- Sc2ZrN2 (R-3m): PET-MAD-S 1.6 (machine-learned potential) elastic constant C44 35.77 GPa, Poisson's ratio (Hill average) 0.260
- Ba₂IrAgC (P4/mmm): MACE-MPA-0 (machine-learned potential) elastic constant C44 9.37 GPa, Poisson's ratio (Hill average) 0.305
- Zr2CoAs4 (P-4m2): PET-OMat-S (machine-learned potential) elastic constant C44 52.92 GPa, Poisson's ratio (Hill average) 0.336, longitudinal speed of sound in a polycrystal 4.897 km/s, transverse speed of sound in a polycrystal 2.435 km/s, elastic Debye temperature 309.8 K
- NaLa₂C₃O₉F (P-6m2): SevenNet-l3i5 (machine-learned potential) elastic constant C44 21.21 GPa, Poisson's ratio (Hill average) 0.333, longitudinal speed of sound in a polycrystal 5.576 km/s, transverse speed of sound in a polycrystal 2.789 km/s, elastic Debye temperature 401.4 K
- Be₂LiGaSe₄ (I-42m): MACE-MPA-0+D3(BJ) (machine-learned potential) elastic constant C44 39.69 GPa, Poisson's ratio (Hill average) 0.291, longitudinal speed of sound in a polycrystal 4.910 km/s, transverse speed of sound in a polycrystal 2.666 km/s, elastic Debye temperature 328.9 K
- LiOsF₆ (P312): GGA-PBEsol elastic constant C44 14.15 GPa, Poisson's ratio (Hill average) 0.256, longitudinal speed of sound in a polycrystal 3.039 km/s, transverse speed of sound in a polycrystal 1.740 km/s, elastic Debye temperature 249.1 K
- Na2LiOCl (P4/mmm): PET-MAD-S 1.6 (machine-learned potential) elastic constant C44 32.01 GPa, Poisson's ratio (Hill average) 0.163, longitudinal speed of sound in a polycrystal 6.424 km/s, transverse speed of sound in a polycrystal 4.077 km/s, elastic Debye temperature 535.2 K
- ZnSb₂Se (R3m): PET-OMAD-S+D3(BJ) (machine-learned potential) elastic constant C44 15.10 GPa, Poisson's ratio (Hill average) 0.306
- CdY2Ag (Fm-3m): N12 elastic constant C44 38.83 GPa, Poisson's ratio (Hill average) 0.318, longitudinal speed of sound in a polycrystal 3.882 km/s, transverse speed of sound in a polycrystal 2.005 km/s, elastic Debye temperature 230.3 K
- PbReF₆ (R-3): MACE-MPA-0 (machine-learned potential) elastic constant C44 14.25 GPa, Poisson's ratio (Hill average) 0.289, longitudinal speed of sound in a polycrystal 2.476 km/s, transverse speed of sound in a polycrystal 1.350 km/s, elastic Debye temperature 162.7 K
- Hf₃C₂N (P-3m1): MACE-MPA-0 (machine-learned potential) elastic constant C44 191.0 GPa, Poisson's ratio (Hill average) 0.217, longitudinal speed of sound in a polycrystal 6.369 km/s, transverse speed of sound in a polycrystal 3.830 km/s, elastic Debye temperature 547.6 K
- Be₂SnGeP₄ (I-4): PET-OMat-S+D3(BJ) (machine-learned potential) elastic constant C44 70.26 GPa, Poisson's ratio (Hill average) 0.222, longitudinal speed of sound in a polycrystal 6.439 km/s, transverse speed of sound in a polycrystal 3.847 km/s, elastic Debye temperature 481.9 K
- LaW₂Si₂C (P4/mmm): PET-OMAD-S (machine-learned potential) elastic constant C44 79.87 GPa, Poisson's ratio (Hill average) 0.273, longitudinal speed of sound in a polycrystal 5.441 km/s, transverse speed of sound in a polycrystal 3.042 km/s, elastic Debye temperature 399.3 K
- HgCd4S2Te3 (R3m): MACE-MPA-0 (machine-learned potential) elastic constant C44 11.87 GPa, Poisson's ratio (Hill average) 0.339, longitudinal speed of sound in a polycrystal 3.188 km/s, transverse speed of sound in a polycrystal 1.574 km/s, elastic Debye temperature 164.9 K
- Ti₂MoGa (P4/mmm): PET-OMat-S (machine-learned potential) elastic constant C44 53.75 GPa, Poisson's ratio (Hill average) 0.313, longitudinal speed of sound in a polycrystal 5.578 km/s, transverse speed of sound in a polycrystal 2.912 km/s, elastic Debye temperature 385.4 K
- Cu₃VSe₃Te (R3m): PET-OMAD-S+D3(BJ) (machine-learned potential) elastic constant C44 26.24 GPa, Poisson's ratio (Hill average) 0.284, longitudinal speed of sound in a polycrystal 3.498 km/s, transverse speed of sound in a polycrystal 1.923 km/s, elastic Debye temperature 233.8 K
- SrPdO₃ (P6₃22): SevenNet-l3i5 (machine-learned potential) elastic constant C44 36.90 GPa, Poisson's ratio (Hill average) 0.305, longitudinal speed of sound in a polycrystal 5.140 km/s, transverse speed of sound in a polycrystal 2.721 km/s, elastic Debye temperature 359.6 K
- Zr₂NiSi₂ (P4/mbm): PET-OMat-S (machine-learned potential) elastic constant C44 119.0 GPa, Poisson's ratio (Hill average) 0.271, longitudinal speed of sound in a polycrystal 6.348 km/s, transverse speed of sound in a polycrystal 3.557 km/s, elastic Debye temperature 465.6 K
- Ba₂SrAs₂ (P-3m1): LDA elastic constant C44 18.77 GPa, highest zone-centre vibration of the computed cell 149.6 cm⁻¹, energy of mixing from Sr3As2 and Ba3As2 in the P-3m1 structure 28.94 meV/atom, Poisson's ratio (Hill average) 0.328, longitudinal speed of sound in a polycrystal 3.347 km/s, transverse speed of sound in a polycrystal 1.693 km/s
- ScLiZnAl (F-43m): HSE06 elastic constant C44 66.62 GPa, Poisson's ratio (Hill average) 0.216, longitudinal speed of sound in a polycrystal 6.092 km/s, transverse speed of sound in a polycrystal 3.667 km/s, elastic Debye temperature 476.9 K
- PbB2S3F2 (P31m): rVV10 elastic constant C44 11.44 GPa, highest zone-centre vibration of the computed cell 947.5 cm⁻¹, Poisson's ratio (Hill average) 0.245
- Ga₃B₂As₄Sb (R3m): GGA-PBEsol elastic constant C44 48.29 GPa, Poisson's ratio (Hill average) 0.232, Vickers hardness (empirical estimate) 8.121 GPa, longitudinal speed of sound in a polycrystal 5.313 km/s, transverse speed of sound in a polycrystal 3.138 km/s, elastic Debye temperature 382.4 K
- LiTiRuP (F-43m): optPBE-vdW elastic constant C44 101.2 GPa, Poisson's ratio (Hill average) 0.311, longitudinal speed of sound in a polycrystal 6.453 km/s, transverse speed of sound in a polycrystal 3.381 km/s, elastic Debye temperature 479.7 K
- Hf₂Nb₂CN₃ (P4/mmm): SevenNet-0 (machine-learned potential) elastic constant C44 58.86 GPa, Poisson's ratio (Hill average) 0.341, longitudinal speed of sound in a polycrystal 6.229 km/s, transverse speed of sound in a polycrystal 3.060 km/s, elastic Debye temperature 453.4 K
- InPt₂Te₃ (P-3m1): PET-MAD-S 1.6 (machine-learned potential) elastic constant C44 26.50 GPa, Poisson's ratio (Hill average) 0.251, longitudinal speed of sound in a polycrystal 2.491 km/s, transverse speed of sound in a polycrystal 1.436 km/s, elastic Debye temperature 162.8 K
- MgTiAuZn (F-43m): PBEsol+SOC elastic constant C44 82.88 GPa, Poisson's ratio (Hill average) 0.320, longitudinal speed of sound in a polycrystal 4.529 km/s, transverse speed of sound in a polycrystal 2.332 km/s, elastic Debye temperature 307.6 K
- BaPdCdGa (R3m): PET-MAD-S 1.6 (machine-learned potential) elastic constant C44 16.38 GPa, Poisson's ratio (Hill average) 0.344, longitudinal speed of sound in a polycrystal 3.255 km/s, transverse speed of sound in a polycrystal 1.586 km/s, elastic Debye temperature 178.2 K
- La2AsTe (R-3m): SevenNet-l3i5 (machine-learned potential) elastic constant C44 39.18 GPa, Poisson's ratio (Hill average) 0.308, longitudinal speed of sound in a polycrystal 3.775 km/s, transverse speed of sound in a polycrystal 1.988 km/s, elastic Debye temperature 207.9 K
- Te₂P₂S (R-3m): PET-OMat-S+D3(BJ) (machine-learned potential) elastic constant C44 40.46 GPa, Poisson's ratio (Hill average) 0.184
- LaSb₂O₄Cl (P4/mmm): PET-OMat-S+D3(BJ) (machine-learned potential) elastic constant C44 10.37 GPa, Poisson's ratio (Hill average) 0.315, longitudinal speed of sound in a polycrystal 4.310 km/s, transverse speed of sound in a polycrystal 2.242 km/s, elastic Debye temperature 293.4 K
- Cs2TiI2Br4 (I4/mmm): PET-OMAD-S+D3(BJ) (machine-learned potential) elastic constant C44 15.02 GPa, highest zone-centre vibration of the computed cell 255.9 cm⁻¹, Poisson's ratio (Hill average) 0.261, longitudinal speed of sound in a polycrystal 2.447 km/s, transverse speed of sound in a polycrystal 1.392 km/s, elastic Debye temperature 144.2 K
- BeLi₂SnS₄ (I-4): PET-OMat-S (machine-learned potential) elastic constant C44 30.51 GPa, Poisson's ratio (Hill average) 0.289, longitudinal speed of sound in a polycrystal 5.042 km/s, transverse speed of sound in a polycrystal 2.745 km/s, elastic Debye temperature 335.7 K